According to r2SCAN with half a core hole, an O atom (neighbours Zn at 1.88 Å (which has 4 O), Ga at 1.93 Å (5 O), Zn at 1.93 Å (4 O)) in amorphous phase of InGaZnO4 (3 K/ps quench) (pristine, quenched model 3, 1 eV broadening, energies calibrated against the measured ZnO peak) (remark: such values missed their lab check; a learned potential made the glass) has a rising-edge energy at 0.25 Mb in the O K-edge absorption spectrum of 531.85 eV, an O K-edge XAS centroid (528–548 eV) of 539.39 eV, a position of the 1st of 3 absorption peaks at the O K edge of 534.5 eV, a position of the 2nd of 3 oxygen K-edge absorption peaks of 540.8 eV and an energy of the 3rd of 3 absorption maxima at the oxygen K edge of 545.3 eV.
At the r2SCAN with half a core hole level, an O atom (neighbours In at 2.05 Å (which has 5 O), Ga at 2.07 Å (5 O), In at 2.24 Å (6 O), In at 2.31 Å (5 O)) in amorphous mixed oxide of indium, gallium and zinc in the atomic proportions 2:1:1 (pristine, quenched model 1, 1 eV broadening, energies calibrated against the measured ZnO peak) (remark: such values missed their lab check; a learned potential made the glass) shows a rising-edge energy at 0.25 Mb in the O K-edge absorption spectrum of 531.32 eV, an O K-edge XAS centroid (528–548 eV) of 538.64 eV, a position of the 1st of 3 absorption peaks at the O K edge of 533.8 eV, a position of the 2nd of 3 oxygen K-edge absorption peaks of 540.7 eV and an energy of the 3rd of 3 absorption maxima at the oxygen K edge of 546.3 eV.
According to LAK with a full core hole on r2SCAN geometries, an O atom (neighbours Ga at 1.86 Å (which has 4 O), Zn at 1.97 Å (4 O), In at 2.06 Å (5 O)) in amorphous In-Ga-Zn oxide (In:Ga:Zn = 1:1:4) (defect-free, quenched sample 1, 1 eV broadening, energy scale calibrated to ZnO's measured peak) (remark: such values missed their lab check; a learned potential made the glass) has a rising-edge energy at 0.25 Mb in the O K-edge absorption spectrum of 531.94 eV, an O K-edge XAS centroid (528–548 eV) of 538.40 eV, a position of the 1st of 3 absorption peaks at the O K edge of 534.6 eV, a position of the 2nd of 3 oxygen K-edge absorption peaks of 537.5 eV and an energy of the 3rd of 3 absorption maxima at the oxygen K edge of 543.7 eV.
At the r2SCAN with half a core hole level, an O atom (neighbours Ga at 1.82 Å (which has 4 O), Zn at 1.90 Å (5 O), Zn at 2.03 Å (4 O), Zn at 2.22 Å (5 O)) in amorphous mixed oxide of indium, gallium and zinc in the atomic proportions 1:1:2 (pristine, quenched model 4, 1 eV broadening, energies calibrated against the measured ZnO peak) (remark: such values missed their lab check; a learned potential made the glass) shows a rising-edge energy at 0.25 Mb in the O K-edge absorption spectrum of 532.32 eV, an O K-edge XAS centroid (528–548 eV) of 539.32 eV, a position of the 1st of 4 absorption peaks at the O K edge of 535.5 eV, a position of the 2nd of 4 oxygen K-edge absorption peaks of 538.3 eV, an energy of the 3rd of 4 absorption maxima at the oxygen K edge of 540.3 eV and an energy position of peak 4 of 4 in the O K-edge X-ray absorption near-edge structure of 543.6 eV.
According to LAK with a full core hole on r2SCAN geometries, an O atom (neighbours Zn at 2.06 Å (which has 5 O), In at 2.09 Å (5 O), In at 2.12 Å (6 O), In at 2.46 Å (5 O)) in amorphous mixed oxide of indium, gallium and zinc in the atomic proportions 5:1:3 (pristine, quenched model 3, 1 eV broadening, energies calibrated against the measured ZnO peak) (remark: such values missed their lab check; a learned potential made the glass) has a rising-edge energy at 0.25 Mb in the O K-edge absorption spectrum of 531.35 eV, an O K-edge XAS centroid (528–548 eV) of 538.16 eV, a position of the 1st of 2 absorption peaks at the O K edge of 533.2 eV and a position of the 2nd of 2 oxygen K-edge absorption peaks of 537.7 eV.
According to r2SCAN with a full core hole, an O atom (neighbours Zn at 1.93 Å (which has 5 O), In at 2.10 Å (6 O), In at 2.16 Å (5 O), In at 2.21 Å (5 O)) in amorphous mixed oxide of indium, gallium and zinc in the atomic proportions 3:1:2 (pristine, quenched model 3, 1 eV broadening, energies calibrated against the measured ZnO peak) (remark: such values missed their lab check; a learned potential made the glass) has a rising-edge energy at 0.25 Mb in the O K-edge absorption spectrum of 531.88 eV, an O K-edge XAS centroid (528–548 eV) of 538.74 eV, a position of the 1st of 4 absorption peaks at the O K edge of 533.3 eV, a position of the 2nd of 4 oxygen K-edge absorption peaks of 535.1 eV, an energy of the 3rd of 4 absorption maxima at the oxygen K edge of 539.4 eV and an energy position of peak 4 of 4 in the O K-edge X-ray absorption near-edge structure of 544.4 eV.
According to r2SCAN with a full core hole, an O atom (neighbours Zn at 2.07 Å (which has 5 O), Zn at 2.09 Å (4 O), In at 2.12 Å (6 O), In at 2.18 Å (6 O)) in amorphous In-Zn oxide (In:Zn = 1:1) (defect-free, quenched sample 4, 1 eV broadening, energy scale calibrated to ZnO's measured peak) (remark: such values missed their lab check; a learned potential made the glass) has a rising-edge energy at 0.25 Mb in the O K-edge absorption spectrum of 531.59 eV, an O K-edge XAS centroid (528–548 eV) of 538.22 eV, a position of the 1st of 4 absorption peaks at the O K edge of 533.7 eV, a position of the 2nd of 4 oxygen K-edge absorption peaks of 534.9 eV, an energy of the 3rd of 4 absorption maxima at the oxygen K edge of 539.0 eV and an energy position of peak 4 of 4 in the O K-edge X-ray absorption near-edge structure of 542.0 eV.
At the r2SCAN with half a core hole level, an O atom (neighbours Ga at 1.86 Å (which has 5 O), Ga at 1.88 Å (6 O), In at 2.07 Å (4 O); 3.52 Å from the defect) at an O vacancy (charge 0; the missing O was bonded to 1 In and 3 Ga; nearest metals In at 1.5 Å, Ga at 1.6 Å, Ga at 2.7 Å, Ga at 2.7 Å and Ga at 3.1 Å) in amorphous ternary oxide containing indium and gallium in a mole ratio of 1 to 1 (convolved with a 1 eV broadening function, energies calibrated on the observed peak of ZnO) (remark: such values missed their lab check; a learned potential made the glass; includes a lasting rearrangement of the glass) shows a rising-edge energy at 0.25 Mb in the O K-edge absorption spectrum of 532.26 eV, an O K-edge XAS centroid (528–548 eV) of 539.52 eV, a position of the 1st of 4 absorption peaks at the O K edge of 534.1 eV, a position of the 2nd of 4 oxygen K-edge absorption peaks of 535.3 eV, an energy of the 3rd of 4 absorption maxima at the oxygen K edge of 539.5 eV and an energy position of peak 4 of 4 in the O K-edge X-ray absorption near-edge structure of 542.1 eV.
At the LAK with a full core hole on r2SCAN geometries level, an O atom (neighbours Ga at 1.82 Å (which has 4 O), In at 2.03 Å (5 O), Zn at 2.16 Å (5 O)) in amorphous In-Ga-Zn oxide (In:Ga:Zn = 1:3:6) (defect-free, quenched sample 1, 1 eV broadening, energy scale calibrated to ZnO's measured peak) (remark: such values missed their lab check; a learned potential made the glass) shows a rising-edge energy at 0.25 Mb in the O K-edge absorption spectrum of 531.28 eV, an O K-edge XAS centroid (528–548 eV) of 538.44 eV, a position of the 1st of 3 absorption peaks at the O K edge of 535.2 eV, a position of the 2nd of 3 oxygen K-edge absorption peaks of 539.7 eV and an energy of the 3rd of 3 absorption maxima at the oxygen K edge of 546.3 eV.
At the LAK with a full core hole on r2SCAN geometries level, an O atom (of a hydroxyl; neighbours Ga at 2.12 Å (which has 5 O), In at 2.23 Å (5 O), In at 2.25 Å (5 O); H at 0.989 Å; 0.99 Å from the defect) at interstitial H (charge +1; as a hydroxyl; nearest metals In at 2.4 Å, Ga at 2.6 Å, In at 2.7 Å, In at 2.9 Å and Ga at 3.2 Å) in amorphous ternary oxide containing indium and gallium in a mole ratio of 3 to 1 (convolved with a 1 eV broadening function, energies calibrated on the observed peak of ZnO) (remark: such values missed their lab check; a learned potential made the glass) shows a rising-edge energy at 0.25 Mb in the O K-edge absorption spectrum of 533.69 eV, an O K-edge XAS centroid (528–548 eV) of 539.12 eV, a position of the 1st of 2 absorption peaks at the O K edge of 537.6 eV and a position of the 2nd of 2 oxygen K-edge absorption peaks of 539.7 eV.
According to r2SCAN with a full core hole, an O atom (neighbours Ga at 1.92 Å (which has 5 O), Zn at 1.92 Å (4 O), Zn at 1.95 Å (4 O), In at 2.41 Å (6 O)) in amorphous mixed oxide of indium, gallium and zinc in the atomic proportions 1:2:1 (pristine, quenched model 4, 1 eV broadening, energies calibrated against the measured ZnO peak) (remark: such values missed their lab check; a learned potential made the glass) has a rising-edge energy at 0.25 Mb in the O K-edge absorption spectrum of 532.30 eV, an O K-edge XAS centroid (528–548 eV) of 539.12 eV, a position of the 1st of 3 absorption peaks at the O K edge of 535.0 eV, a position of the 2nd of 3 oxygen K-edge absorption peaks of 538.7 eV and an energy of the 3rd of 3 absorption maxima at the oxygen K edge of 541.4 eV.
According to r2SCAN with a full core hole, an O atom (of a hydroxyl; neighbours Ga at 2.00 Å (which has 6 O), In at 2.18 Å (6 O), In at 2.51 Å (6 O); H at 0.993 Å; 0.99 Å from the defect) at interstitial H (charge +1; as a hydroxyl; nearest metals Ga at 2.4 Å, In at 2.6 Å, In at 2.6 Å, In at 2.9 Å and Ga at 3.2 Å) in amorphous In-Ga-Zn oxide (In:Ga:Zn = 4:1:1) (1 eV broadening, energy scale calibrated to ZnO's measured peak) (remark: such values missed their lab check; a learned potential made the glass) has a rising-edge energy at 0.25 Mb in the O K-edge absorption spectrum of 533.54 eV, an O K-edge XAS centroid (528–548 eV) of 539.55 eV, a position of the 1st of 3 absorption peaks at the O K edge of 536.1 eV, a position of the 2nd of 3 oxygen K-edge absorption peaks of 538.7 eV and an energy of the 3rd of 3 absorption maxima at the oxygen K edge of 545.8 eV.
According to r2SCAN with a full core hole, an O atom (neighbours In at 2.15 Å (which has 6 O), In at 2.17 Å (5 O), In at 2.26 Å (6 O), In at 2.42 Å (6 O)) in amorphous mixed oxide of indium, gallium and zinc in the atomic proportions 10:1:1 (pristine, quenched model 3, 1 eV broadening, energies calibrated against the measured ZnO peak) (remark: such values missed their lab check; a learned potential made the glass) has a rising-edge energy at 0.25 Mb in the O K-edge absorption spectrum of 531.33 eV, an O K-edge XAS centroid (528–548 eV) of 537.90 eV, a position of the 1st of 4 absorption peaks at the O K edge of 533.3 eV, a position of the 2nd of 4 oxygen K-edge absorption peaks of 537.8 eV, an energy of the 3rd of 4 absorption maxima at the oxygen K edge of 541.3 eV and an energy position of peak 4 of 4 in the O K-edge X-ray absorption near-edge structure of 544.8 eV.
At the LAK with a full core hole on r2SCAN geometries level, an O atom (neighbours Ga at 1.81 Å (which has 4 O), Zn at 2.01 Å (4 O), In at 2.17 Å (6 O)) in amorphous In-Ga-Zn oxide (In:Ga:Zn = 1:3:2) (defect-free, quenched sample 1, 1 eV broadening, energy scale calibrated to ZnO's measured peak) (remark: such values missed their lab check; a learned potential made the glass) shows a rising-edge energy at 0.25 Mb in the O K-edge absorption spectrum of 531.27 eV, an O K-edge XAS centroid (528–548 eV) of 538.73 eV, a position of the 1st of 4 absorption peaks at the O K edge of 532.8 eV, a position of the 2nd of 4 oxygen K-edge absorption peaks of 535.9 eV, an energy of the 3rd of 4 absorption maxima at the oxygen K edge of 540.2 eV and an energy position of peak 4 of 4 in the O K-edge X-ray absorption near-edge structure of 543.1 eV.
At the r2SCAN with a full core hole level, an O atom (neighbours Ga at 1.82 Å (which has 4 O), Zn at 2.01 Å (5 O), In at 2.03 Å (5 O)) in amorphous mixed oxide of indium, gallium and zinc in the atomic proportions 4:2:3 (pristine, quenched model 4, 1 eV broadening, energies calibrated against the measured ZnO peak) (remark: such values missed their lab check; a learned potential made the glass) shows a rising-edge energy at 0.25 Mb in the O K-edge absorption spectrum of 531.62 eV, an O K-edge XAS centroid (528–548 eV) of 538.64 eV, a position of the 1st of 2 absorption peaks at the O K edge of 534.8 eV and a position of the 2nd of 2 oxygen K-edge absorption peaks of 542.6 eV.
According to r2SCAN with half a core hole, the mean spectrum of 32 random O atoms in amorphous In2O3 (a-In2O3) (defect-free, 1 eV broadening, energy axis calibrated against the measured ZnO peak) (remark: such values missed their lab check; a learned potential made the glass) has a rising-edge energy at 0.25 Mb in the O K-edge absorption spectrum of 531.33 eV, an O K-edge XAS centroid (528–548 eV) of 538.35 eV, a position of the 1st of 2 absorption peaks at the O K edge of 533.6 eV and a position of the 2nd of 2 oxygen K-edge absorption peaks of 538.0 eV.